DFT results

* amorphous In2O3, O atom (bonded to 4 In at 2.11 to 2.59 Å) (the higher in coupling of 2 such), defect-free, quenched sample 4: HSE06 on r2SCAN geometries (remark: such values missed their lab check; a learned potential made the glass) quadrupole coupling C_Q of ¹⁷O 3.99 MHz
* In3 cluster on Ta(110), unreacted adsorbed state: RPBE (remark: the same calculation in r2SCAN+rVV10 missed its lab check) energy of the heaped or upright form less the flat-lying form 0.67 eV
* an extra Hf atom in amorphous Ta36Si14N50, relaxed from the largest voids, mean over sites: DFT (r2SCAN) (remark: this method missed its lab check; a learned potential made the glass; the glass settled further at some sites; single hops understate the barrier to diffusion) barrier of the easiest single hop 2.88 eV, solution energy at the easiest hop's saddle (against bulk Hf) 0.79 eV
* Al at the Σ9 (221)[1-10] symmetric tilt grain boundary in fcc Rh, 1.15 solute atoms/nm²: DFT (r2SCAN) (remark: this method missed its lab check) segregation energy from its most stable site in bulk Rh (negative if bound) (most stable site) -0.09 eV
* Al(CH3CH(CH2)CH3)2(N(CH3)2) adsorbed on Al-terminated Al3Ta(110): rev-vdW-DF2 zero-point energy change on adsorption -0.01 eV, net Bader charge on the adsorbate -0.97 e, work function change on adsorption (one adsorbate per 1.86 nm²) -0.44 eV, highest harmonic wavenumber of the adsorbate 3016 cm-1
* SrAl2 [Imma, no. 74], r²SCAN meta-GGA geometry, axes labelled b, c, a from longest to shortest: DFT (r2SCAN) product ρλ of resistivity and mean free path (constant mean free path, along a) 35.2 ×10⁻¹⁶ Ω m², product ρλ of resistivity and mean free path (constant mean free path, along b) 83.2 ×10⁻¹⁶ Ω m², product ρλ of resistivity and mean free path (constant mean free path, along c) 64.2 ×10⁻¹⁶ Ω m², product ρλ of resistivity and mean free path (constant mean free path, from the conductivity's mean over directions) 53.5 ×10⁻¹⁶ Ω m²
* amorphous Ga-Zn-O with Ga:Zn = 5:1, Ga atom (bonded to 4 O; 3.89 Å from the defect) at interstitial H (charge -1; as H on metal; nearest metals Ga at 1.7 Å, Ga at 2.0 Å, Ga at 2.5 Å, Zn at 2.9 Å and Ga at 3.1 Å): DFT (r2SCAN) (remark: not checked against measurements; a learned potential made the glass; usually not the lowest form at this charge; without the cell's charged background, about 0.2 eV higher per unit of positive charge; with the core hole its sign may differ) initial-state Ga 1s binding-energy shift (relative to its element's mean in the defect-free film) 0.11 eV, initial-state Ga 1s binding-energy shift (relative to the same atom without the defect) -0.19 eV
* SiO2 glass with six Si atoms per OH group (represented by Si36O75H6), one CO molecule, static, min.-energy site, 1 cell, d(center–nearest atom) = 3.17 Å in pristine glass, min. contact d(C···O) = 3.15 Å: r2SCAN+rVV10 (remark: the glass is a bond-switching model) Bader charge of the molecule 0.00 e, bond length in the molecule 1.136 Å, largest displacement of an atom of the glass 0.05 Å, strain energy of the glass 0.00 eV